Simulation summary

* BiSc(BO3)2 (space group R-3, #148), beryllium at the boron position (Be_B): the study of a defect (r2SCAN, against HSE06's band edges, with one trapped carrier's self-interaction removed) defect formation enthalpy at mid-gap EF under the growth conditions most favourable to the defect 0.00 eV
* zinc-blende BP (space group F-43m), interstitial H: the study of a defect (r2SCAN+rVV10, against HSE06's band edges, with one trapped carrier's self-interaction removed) defect formation enthalpy at mid-gap EF under the growth conditions most favourable to the defect 3.32 eV
* delafossite copper aluminum oxide (space group R-3m, #166), nitrogen at the oxygen position (N_O): the study of a defect (r2SCAN, against HSE06's band edges, with one trapped carrier's self-interaction removed) defect formation enthalpy at mid-gap EF under the growth conditions most favourable to the defect 3.23 eV
* Li5CuS3 (space group I-4m2, #119), nickel at the copper position (Ni_Cu): the study of a defect (r2SCAN, against HSE06's band edges) defect formation enthalpy at mid-gap EF under the growth conditions most favourable to the defect 0.96 eV
* AlSb (space group F-43m), interstitial H: the study of a defect (r2SCAN, against HSE06's band edges) defect formation enthalpy at mid-gap EF under the growth conditions most favourable to the defect 1.74 eV
* BaSr5O6 (space group C2/m), Ag on Sr's site: the study of a defect (r2SCAN, against HSE06's band edges) defect formation enthalpy at mid-gap EF under the growth conditions most favourable to the defect 0.47 eV
* K5In4I9 (space group I4/mmm, #139), interstitial hydrogen atom (H_i): the study of a defect (r2SCAN+rVV10, against HSE06's band edges, with one trapped carrier's self-interaction removed) defect formation enthalpy at mid-gap EF under the growth conditions most favourable to the defect 1.55 eV
* Mg2SnTe2I2 (space group R-3m, #166), interstitial hydrogen atom (H_i): the study of a defect (r2SCAN+rVV10, against HSE06's band edges) defect formation enthalpy at mid-gap EF under the growth conditions most favourable to the defect 1.77 eV
* Zn3Ga4Ge3N10 (space group P2_1, #4), magnesium at the gallium position (Mg_Ga): the study of a defect (r2SCAN, against HSE06's band edges, with one trapped carrier's self-interaction removed) defect formation enthalpy at mid-gap EF under the growth conditions most favourable to the defect 1.10 eV
* β-beryllium nitride, lithium at the beryllium position (Li_Be): the study of a defect (r2SCAN, against HSE06's band edges, with one trapped carrier's self-interaction removed) defect formation enthalpy at mid-gap EF under the growth conditions most favourable to the defect 0.14 eV
* Na3SbO (space group Cm, #8), interstitial hydrogen atom (H_i): the study of a defect (r2SCAN+rVV10, against HSE06's band edges) defect formation enthalpy at mid-gap EF under the growth conditions most favourable to the defect 0.94 eV
* IrP3O9 (space group P-6c2, #188), interstitial hydrogen atom (H_i): the study of a defect (r2SCAN+rVV10, against HSE06's band edges) defect formation enthalpy at mid-gap EF under the growth conditions most favourable to the defect 1.72 eV